## InAl$_5$P$_2$As$_4$ in P3m1, no. 156, -1.5% biaxial strain in the (0001) plane, other dimensions held
r2SCAN+D3(BJ) results
hole mass (harmonic mean over directions): 0.314 m_e
median energy of the optical transitions: 4.961 eV

## Pd$_5$AuIn$_4$ in P4/mmm, no. 123
MACE-MPA-0 (machine-learned potential) results
remark: without LO-TO splitting
highest zone-center phonon: 149 cm⁻¹

## HfTaW$_2$Ge$_2$ in P4mm, no. 99
DFT-PBEsol results
volume: 16.6 Å³ per atom

## Mg$_3$HgZn$_4$Se$_8$ in P3m1, no. 156
SevenNet-l3i5 (machine-learned potential) results
volume: 25.9 Å³ per atom

## Nb$_2$Pt$_3$ in I4/mmm, no. 139
BEEF-vdW results
volume: 16.4 Å³ per atom

## In$_3$GaAl$_2$Sb$_5$P in Cm, no. 8, on the lattice of In3GaAl2As5P
DFT-HSE06 results
calculated smallest direct gap: 1.496 eV
median energy of the optical transitions: 4.524 eV

## CsRb$_3$Na$_2$Li$_2$Te$_4$ in Fmm2, no. 42
DFT-PBEsol results
formation energy: -1.01 eV per atom

## Fe$_5$Ir in Amm2, no. 38
DFT (LDA) results
remark: doubtful
largest spin moment on one atom: 0.139 μB

## C18H16N2O4 in P-1, at 4.5 GPa
rVV10 results
remark: doubtful: two programs disagree under rVV10
electron effective mass: 2.43 electron masses

## MnNi$_5$Ga$_6$ in Immm, no. 71, +1% biaxial strain in the (001) plane
DFT-PBEsol results
remark: not the ground state
density of states within about 0.4 eV of the Fermi level: 0.564 states/eV per atom
spin polarisation near the Fermi level: -5.12 %
largest spin moment on one atom: 1.966 μB
energy relative to the unstrained cell: 1.684 meV/atom
mean in-plane stress, positive in tension: 2.244 GPa

## HgZn$_4$S$_2$Se$_3$ in R3m, no. 160, -2.4% biaxial strain in the (10-10) plane, other dimensions held
DFT-HSE06 results
mean distance to the nearest neighbour: 2.380 Å
shortest distance from Zn to its first shell of neighbours: 2.304 Å
longest distance from Zn to its first shell of neighbours: 2.436 Å

## Ti$_3$VAu$_2$ in Cm, no. 8
DFT-PBEsol results
remark: doubtful: the result may have an error that comes from the set-up or the analysis
mean distance from the Ti site to its first shell of neighbours: 2.875 Å